crystal; case; theory; remark; result
amorphous indium gallium zinc oxide with an atomic ratio of In:Ga:Zn = 2:1:2; "In atom (bonded to 4 O; 3.36 Å from the defect) at interstitial H (charge -1; as a hydroxyl; nearest metals Zn at 2.5 Å, In at 2.8 Å, In at 3.0 Å, In at 3.1 Å and Zn at 3.2 Å)"; r²SCAN; "such values missed their lab check, which had only other elements; a learned potential made the glass; metals trap two of the electrons, and in HSE06 such forms are almost never as stable as charge +1"; "¹¹⁵In NMR quadrupolar coupling parameter C_Q 227 MHz; EFG asymmetry parameter η 0.70"
amorphous In-Zn-O with In:Zn = 5:1; "In atom (bonded to 6 O; 3.99 Å from the defect) at an O vacancy holding one H (charge -1; as H on metal; the missing O was bonded to 3 In; nearest metals In at 1.9 Å, In at 2.0 Å, In at 3.4 Å, In at 3.5 Å and Zn at 3.5 Å)"; LAK on r2SCAN geometries; "such values missed their lab check, which had only other elements; a learned potential made the glass; it may ionize in a larger cell; metals trap two of the electrons, and in HSE06 such forms are almost never as stable as charge +1"; ¹¹⁵In NMR quadrupolar coupling parameter C_Q 190 MHz
amorphous phase of InGaZnO4 (270 K/ps quench); "In atom (bonded to 6 O; 2.21 Å from the defect) at an O vacancy with one H 4.0 Å away (charge +1; as H on metal; the missing O was bonded to 1 In and 2 Zn; the metals nearest to the vacant site are Zn at 1.8 Å, In at 2.2 Å, Zn at 2.3 Å, In at 2.8 Å and Ga at 3.1 Å)"; r²SCAN; "such values missed their lab check, which had only other elements; a learned potential made the glass; includes a lasting rearrangement of the glass; the sign means little, as η is near 1"; "¹¹⁵In NMR quadrupolar coupling parameter C_Q -211 MHz; EFG asymmetry parameter η 0.90"
amorphous In-Ga-O with In:Ga = 2:1; "In atom (bonded to 5 O; 3.74 Å from the defect) at an O vacancy (charge +2; the missing O was bonded to 4 In; nearest metals In at 2.2 Å, In at 2.3 Å, In at 2.3 Å, In at 2.5 Å and In at 3.6 Å)"; LAK on r2SCAN geometries; "such values missed their lab check, which had only other elements; a learned potential made the glass"; ¹¹⁵In NMR quadrupolar coupling parameter C_Q 124 MHz
amorphous indium gallium zinc oxide with an atomic ratio of In:Ga:Zn = 3:1:1; "In atom (with a share of the trapped electrons; neighbours O at 2.14, 2.27, 2.28, 2.37 and 2.38 Å; nearest metal Zn at 2.76 Å; 1.83 Å from the defect) at an O vacancy (charge 0; the missing O was bonded to 2 In and 2 Zn; nearest metals Zn at 1.6 Å, Zn at 1.8 Å, In at 1.8 Å, In at 2.5 Å and Zn at 3.7 Å)"; HSE06 on r2SCAN geometries; "such values missed their lab check, which had only other elements; a learned potential made the glass"; "¹¹⁵In NMR quadrupolar coupling parameter C_Q 178 MHz; EFG asymmetry parameter η 0.30"
amorphous In-Ga-O with In:Ga = 1:2; "In atom (bonded to 5 O; 3.96 Å from the defect) at an O vacancy holding one H (charge -1; as H on metal; the missing O was bonded to 2 In and 1 Ga; nearest metals Ga at 1.6 Å, In at 2.4 Å, In at 2.5 Å, Ga at 3.2 Å and Ga at 3.4 Å)"; r²SCAN; "such values missed their lab check, which had only other elements; a learned potential made the glass; metals trap two of the electrons, and in HSE06 such forms are almost never as stable as charge +1; includes a lasting rearrangement of the glass"; "¹¹⁵In NMR quadrupolar coupling parameter C_Q 216 MHz; EFG asymmetry parameter η 0.70"
amorphous indium gallium zinc oxide with an atomic ratio of In:Ga:Zn = 1:2:1; "In atom (neighbours O at 2.06, 2.08, 2.10 and 2.10 Å; nearest metal Ga at 3.19 Å; 3.4 Å from the defect) at interstitial H (charge +1; as a hydroxyl; nearest metals Ga at 2.4 Å, Zn at 2.6 Å, Ga at 2.7 Å, Ga at 3.3 Å and In at 3.4 Å)"; r²SCAN; "such values missed their lab check, which had only other elements; a learned potential made the glass"; "¹¹⁵In NMR quadrupolar coupling parameter C_Q 187 MHz; EFG asymmetry parameter η 0.82"
amorphous In-Zn-O with In:Zn = 1:3; "In atom (bonded to 5 O; to 6 O without the defect; 3.79 Å from the defect) at interstitial H (charge +1; as a hydroxyl; nearest metals Zn at 2.3 Å, Zn at 2.5 Å, In at 2.6 Å, In at 2.9 Å and Zn at 2.9 Å)"; r²SCAN; "such values missed their lab check, which had only other elements; a learned potential made the glass; includes a lasting rearrangement of the glass"; "¹¹⁵In NMR quadrupolar coupling parameter C_Q 275 MHz; EFG asymmetry parameter η 0.69"
amorphous In-Zn-O with In:Zn = 2:1; In atom (bonded to 6 O at 2.12 to 2.25 Å), pristine structure from quench run 8; r2SCAN with semicore states; "such values missed their lab check, which had only other elements; a learned potential made the glass"; ¹¹⁵In NMR quadrupolar coupling parameter C_Q 131 MHz
amorphous In-Ga-Zn oxide (In:Ga:Zn = 2:3:1); "In atom (bonded to 6 O; 3.94 Å from the defect) at an O vacancy with one H 4.2 Å away (charge -1; as H on metal; the missing O was bonded to 2 In and 2 Ga; the metals nearest to the vacant site are In at 1.6 Å, Zn at 1.8 Å, Ga at 1.9 Å, Ga at 3.1 Å and Ga at 3.6 Å)"; HSE06 on r2SCAN geometries; "such values missed their lab check, which had only other elements; a learned potential made the glass; it may ionize in a larger cell; metals trap two of the electrons, and in HSE06 such forms are almost never as stable as charge +1"; ¹¹⁵In NMR quadrupolar coupling parameter C_Q 226 MHz
amorphous indium gallium zinc oxide with an atomic ratio of In:Ga:Zn = 5:1:6; "In atom (bonded to 5 O; 2.76 Å from the defect) at an O vacancy holding one H (charge +1; as H on metal; the missing O was bonded to 3 In and 1 Zn; nearest metals Zn at 2.0 Å, In at 2.3 Å, In at 2.4 Å, In at 2.8 Å and In at 2.8 Å)"; HSE06 on r2SCAN geometries; "such values missed their lab check, which had only other elements; a learned potential made the glass; the sign means little, as η is near 1"; ¹¹⁵In NMR quadrupolar coupling parameter C_Q -163 MHz
amorphous In-Zn-O with In:Zn = 1:2; "In atom (bonded to 5 O; to 6 O without the defect; 2.47 Å from the defect) at an O vacancy (charge +2; the missing O was bonded to 1 In and 3 Zn; nearest metals Zn at 1.8 Å, In at 2.5 Å, Zn at 2.5 Å, Zn at 2.6 Å and In at 3.3 Å)"; r²SCAN; "such values missed their lab check, which had only other elements; a learned potential made the glass; includes a lasting rearrangement of the glass"; "¹¹⁵In NMR quadrupolar coupling parameter C_Q 80 MHz; EFG asymmetry parameter η 0.59"
amorphous indium gallium zinc oxide with an atomic ratio of In:Ga:Zn = 1:3:6; "In atom (with a share of the trapped electrons; neighbours O at 2.13, 2.17, 2.27 and 2.36 Å; nearest metal Zn at 2.61 Å; 5.11 Å from the defect) at an O vacancy holding one H (charge -1; as H on metal; the missing O was bonded to 1 Ga and 2 Zn; nearest metals Ga at 1.8 Å, Zn at 1.9 Å, Zn at 2.5 Å, Ga at 2.9 Å and Zn at 3.4 Å)"; LAK on r2SCAN geometries; "such values missed their lab check, which had only other elements; a learned potential made the glass; it may ionize in a larger cell; metals trap two of the electrons, and in HSE06 such forms are almost never as stable as charge +1"; "¹¹⁵In NMR quadrupolar coupling parameter C_Q -358 MHz; EFG asymmetry parameter η 0.71"
In2O3 in the amorphous phase; "In atom (bonded to 5 O; 3.42 Å from the defect) at an O vacancy (charge 0; the missing O was bonded to 4 In; nearest metals In at 1.7 Å, In at 2.0 Å, In at 2.3 Å, In at 2.7 Å and In at 3.4 Å)"; r²SCAN; "such values missed their lab check, which had only other elements; a learned potential made the glass"; "¹¹⁵In NMR quadrupolar coupling parameter C_Q 317 MHz; EFG asymmetry parameter η 0.30"
amorphous indium gallium zinc oxide with an atomic ratio of In:Ga:Zn = 1:4:1; In atom (bonded to 5 O at 2.05 to 2.39 Å), pristine structure from quench run 8; LAK on r2SCAN geometries; "such values missed their lab check, which had only other elements; a learned potential made the glass"; ¹¹⁵In NMR quadrupolar coupling parameter C_Q -195 MHz
amorphous In-Ga-O with In:Ga = 3:1; "In atom (bonded to 5 O and 1 H; to 5 O without the defect; 2.07 Å from the defect) at interstitial H (charge -1; as H on metal; nearest metals In at 2.0 Å, In at 2.1 Å, In at 2.1 Å, In at 2.4 Å and In at 4.0 Å)"; r²SCAN; "such values missed their lab check, which had only other elements; a learned potential made the glass; usually not the lowest form at this charge"; "¹¹⁵In NMR quadrupolar coupling parameter C_Q -251 MHz; EFG asymmetry parameter η 0.59"
amorphous indium gallium zinc oxide with an atomic ratio of In:Ga:Zn = 3:2:1; In atom (bonded to 5 O at 2.02 to 2.38 Å), pristine structure from quench run 7; r2SCAN with semicore states; "such values missed their lab check, which had only other elements; a learned potential made the glass"; ¹¹⁵In NMR quadrupolar coupling parameter C_Q 220 MHz
amorphous indium gallium zinc oxide with an atomic ratio of In:Ga:Zn = 4:1:1; "In atom (bonded to 6 O; 2.68 Å from the defect) at interstitial H (charge +1; as a hydroxyl; nearest metals In at 2.7 Å, Zn at 2.7 Å, Zn at 2.8 Å, In at 2.8 Å and In at 2.9 Å)"; LAK on r2SCAN geometries; "such values missed their lab check, which had only other elements; a learned potential made the glass"; ¹¹⁵In NMR quadrupolar coupling parameter C_Q -160 MHz
amorphous In-Ga-Zn oxide (In:Ga:Zn = 1:3:2); In atom (bonded to 6 O at 2.17 to 2.32 Å), defect-free, quenched sample 6; r2SCAN with semicore states; "such values missed their lab check, which had only other elements; a learned potential made the glass"; ¹¹⁵In NMR quadrupolar coupling parameter C_Q -99 MHz
amorphous In-Zn oxide (In:Zn = 1:1); In atom (bonded to 6 O at 2.11 to 2.30 Å), defect-free, quenched sample 6; LAK on r2SCAN geometries; "such values missed their lab check, which had only other elements; a learned potential made the glass"; ¹¹⁵In NMR quadrupolar coupling parameter C_Q 197 MHz
amorphous In-Ga oxide (In:Ga = 1:5); In atom (bonded to 5 O at 2.08 to 2.13 Å), defect-free, quenched sample 7; r2SCAN with semicore states; "such values missed their lab check, which had only other elements; a learned potential made the glass"; ¹¹⁵In NMR quadrupolar coupling parameter C_Q 180 MHz
amorphous indium gallium zinc oxide with an atomic ratio of In:Ga:Zn = 5:1:3; "In atom (bonded to 5 O; to 6 O without the defect; 2.74 Å from the defect) at interstitial H (charge +1; as a hydroxyl; nearest metals In at 2.5 Å, In at 2.6 Å, Zn at 2.6 Å, In at 2.7 Å and Zn at 2.7 Å)"; HSE06 on r2SCAN geometries; "such values missed their lab check, which had only other elements; a learned potential made the glass"; ¹¹⁵In NMR quadrupolar coupling parameter C_Q 304 MHz
amorphous indium gallium zinc oxide with an atomic ratio of In:Ga:Zn = 2:1:3; "In atom (bonded to 5 O; 2.51 Å from the defect) (the lower in coupling of 2 such) at interstitial H (charge -1; as H on metal; nearest metals In at 1.9 Å, In at 2.5 Å, In at 2.5 Å, Zn at 2.5 Å and Ga at 2.7 Å)"; LAK on r2SCAN geometries; "such values missed their lab check, which had only other elements; a learned potential made the glass; usually not the lowest form at this charge; the sign means little, as η is near 1"; ¹¹⁵In NMR quadrupolar coupling parameter C_Q -104 MHz
amorphous In-Ga-Zn oxide (In:Ga:Zn = 10:1:1); In atom (bonded to 6 O at 2.09 to 2.56 Å), defect-free, quenched sample 7; r2SCAN with semicore states; "such values missed their lab check, which had only other elements; a learned potential made the glass"; ¹¹⁵In NMR quadrupolar coupling parameter C_Q 185 MHz